{"formula": "Ag2HgZn2", "sg": "I4mm", "xc": "r²SCAN+rVV10, from the Fermi surface", "mean plasma frequency [eV]": 8.29}
{"formula": "MgZnSb4", "sg": "P21/c", "xc": "r²SCAN+rVV10", "magnetic moment [μB per atom]": 0.00}
{"formula": "SiB4O8", "sg": "Pmn21", "xc": "r²SCAN", "magnetic moment [μB per atom]": 0.00}
{"formula": "Sr3Co(CN)3", "sg": "P63/m", "xc": "r²SCAN", "density [g/cm³]": 3.78, "energy above competing phases [meV/atom]": -92, "cohesive energy [eV/atom]": 5.46}
{"formula": "Ni2Cu3", "sg": "C2/m", "xc": "r²SCAN", "bulk modulus [GPa]": 184}
{"formula": "La2NiOs3", "sg": "R-3m", "xc": "r²SCAN, Reuss's bound at 300 K", "Reuss bulk modulus at 300 K by r2SCAN [GPa]": 156.8}
{"formula": "CsAsTe", "sg": "P-421c", "case": "(203) surface", "xc": "r²SCAN+rVV10", "surface energy [J/m²]": 0.23}
{"formula": "AgGa5S8", "sg": "P-42m", "xc": "Boltzmann equation in r²SCAN", "mean lattice thermal conductivity at 300 K by the Boltzmann equation in r2SCAN [W/(m K)]": 3.98, "lattice thermal conductivity in its worst direction at 300 K by the Boltzmann equation in r2SCAN [W/(m K)]": 1.36, "ratio of the best direction's lattice thermal conductivity to the worst's at 300 K by the Boltzmann equation in r2SCAN": 3.91, "mean width of the phonons, as a share of their frequency, at 300 K by the Boltzmann equation in r2SCAN [%]": 1.74, "share of the lattice thermal conductivity that is tunnelling between modes at 300 K by the Boltzmann equation in r2SCAN [%]": 3.87}
{"formula": "TiP2O7", "sg": "Pa-3", "xc": "r²SCAN", "formation energy [eV per atom]": -2.67}
{"formula": "La7Te8", "sg": "Cmcm", "xc": "r²SCAN+rVV10", "bulk modulus [GPa]": 50}
{"formula": "LiBeP", "sg": "P63mc", "case": "start: r²SCAN, carriers: both", "xc": "G0W0 from r²SCAN", "hole mass by G0W0, in the heaviest direction [mₑ]": 0.81, "assured density-of-states mass of the holes by G0W0 [mₑ]": 0.44, "complexity factor of the holes by G0W0": 1.8, "assured complexity factor of the holes by G0W0": 1.8}
{"formula": "ScZr3Be2B6", "sg": "P6/mmm", "xc": "r²SCAN", "magnetic moment [μB per atom]": 0.00}
{"formula": "Mg2TiON2", "sg": "P-3m1", "xc": "HSE", "scattering efficiency of the strongest Raman line above 50 cm⁻¹ in HSE06 [10⁻⁹ per cm and steradian]": 705.3, "scattering efficiency of all the Raman lines above 50 cm⁻¹, longitudinal ones aside, in HSE06 [10⁻⁹ per cm and steradian]": 1570.9, "share of the strongest Raman line in the spectrum's area, in HSE06 [%]": 45, "highest vibration at Γ, without the longitudinal shift, in HSE06 [cm⁻¹]": 741}
{"formula": "NaN3", "sg": "Pa-3", "xc": "r²SCAN", "magnetic moment [μB per atom]": 0.00}
{"formula": "Na5Ge3", "sg": "P63/mcm", "xc": "r²SCAN", "magnetic moment [μB per atom]": 0.00}
{"formula": "LiAlW2N4", "sg": "P-3m1", "xc": "r²SCAN", "formation energy [eV per atom]": -0.92}